Calculated properties

* gaseous GaMe3(thf), name: trimethyl(tetrahydrofuran)gallium: binary-encounter-Bethe (BEB) theory on G0W0 levels//ωB97X-D3(BJ) (remark: not checked against measurements) electron energy E_max at peak ionization cross section 75 eV
* gaseous MgCl(NMe2), name: chloro(dimethylamido)magnesium: binary-encounter-Bethe (BEB) theory on G0W0 levels//ωB97X-D3(BJ) (remark: not checked against measurements) electron energy E_max at peak ionization cross section 68 eV